## Pt3Se4 (R-3m)
DFT (r2SCAN) results
energy of formation: -0.39 eV per atom